{"compound": "PbO2", "space_group": "No. 62", "system": "Si_i", "method": "r2SCAN", "E_bind (single Si interstitial) [eV]": 7.14, "relaxation volume of one Si interstitial [Å^3]": 47.6, "change in total magnetic moment of the cell on adding one Si atom [μB]": 0.00}
{"compound": "Pd2Pt8Zn", "space_group": "C2/m", "system": "interstitial Si", "method": "r2SCAN", "E_bind (single Si interstitial) [eV]": 0.14, "relaxation volume of one Si interstitial [Å^3]": 19.0, "change in total magnetic moment of the cell on adding one Si atom [μB]": 0.00}
{"compound": "Zr2BN", "space_group": "Cmcm", "system": "interstitial Si", "method": "r2SCAN", "remark": "with one B atom pushed out of its site, with the framework broken", "E_bind (single Si interstitial) [eV]": -1.57}
{"compound": "SnZrCu2", "space_group": "No. 194", "system": "Si_i", "method": "r2SCAN", "remark": "with the framework broken", "E_bind (single Si interstitial) [eV]": -1.88}
{"compound": "Sc3SbTe2", "space_group": "Immm", "system": "interstitial Si", "method": "r²SCAN+rVV10", "E_bind (single Si interstitial) [eV]": -2.83, "relaxation volume of one Si interstitial [Å^3]": 36.4, "change in total magnetic moment of the cell on adding one Si atom [μB]": 0.00}
{"compound": "AlHf2N MAX phase", "space_group": "No. 194", "system": "Si_i", "method": "r2SCAN", "E_bind (single Si interstitial) [eV]": 0.05, "relaxation volume of one Si interstitial [Å^3]": 6.1, "change in total magnetic moment of the cell on adding one Si atom [μB]": 0.00}
{"compound": "Y3As2Te", "space_group": "No. 164", "system": "Si_i", "method": "r²SCAN+rVV10", "E_bind (single Si interstitial) [eV]": -4.10, "relaxation volume of one Si interstitial [Å^3]": 19.8, "change in total magnetic moment of the cell on adding one Si atom [μB]": 0.00}
{"compound": "UZrC2", "space_group": "R-3m", "system": "interstitial Si", "method": "r2SCAN", "remark": "with one C atom pushed out of its site", "E_bind (single Si interstitial) [eV]": -3.71, "relaxation volume of one Si interstitial [Å^3]": 20.2}
{"compound": "TiHfN2", "space_group": "No. 166", "system": "Si_i", "method": "r2SCAN", "E_bind (single Si interstitial) [eV]": -7.64, "relaxation volume of one Si interstitial [Å^3]": 17.7, "change in total magnetic moment of the cell on adding one Si atom [μB]": 0.00}
{"compound": "Al4Hf2C5", "space_group": "No. 166", "system": "Si_i", "method": "r2SCAN", "E_bind (single Si interstitial) [eV]": -0.97, "relaxation volume of one Si interstitial [Å^3]": 6.8, "change in total magnetic moment of the cell on adding one Si atom [μB]": 0.00}
{"compound": "Nb6Sr7O21", "space_group": "No. 148", "system": "Si_i", "method": "r2SCAN", "E_bind (single Si interstitial) [eV]": -2.28, "relaxation volume of one Si interstitial [Å^3]": 14.1, "change in total magnetic moment of the cell on adding one Si atom [μB]": 0.00}
{"compound": "LaNi2ZnAl4", "space_group": "Immm", "system": "interstitial Si", "method": "r2SCAN", "remark": "with the framework broken", "E_bind (single Si interstitial) [eV]": -0.79}
{"compound": "ZnLa2O4", "space_group": "No. 62", "system": "Si_i", "method": "r2SCAN", "remark": "with the framework broken", "E_bind (single Si interstitial) [eV]": 0.54}
{"compound": "Y3InN", "space_group": "Pm-3m", "system": "interstitial Si", "method": "r2SCAN", "remark": "with the framework broken", "E_bind (single Si interstitial) [eV]": -1.80}
{"compound": "δ-SrSiO3", "system": "Si_i", "method": "r2SCAN", "E_bind (single Si interstitial) [eV]": -4.56, "relaxation volume of one Si interstitial [Å^3]": 21.6, "change in total magnetic moment of the cell on adding one Si atom [μB]": 0.00}
{"compound": "Rh17S15", "space_group": "Pm-3m", "system": "interstitial Si", "method": "r2SCAN", "E_bind (single Si interstitial) [eV]": 1.65, "relaxation volume of one Si interstitial [Å^3]": 9.6, "change in total magnetic moment of the cell on adding one Si atom [μB]": 0.00}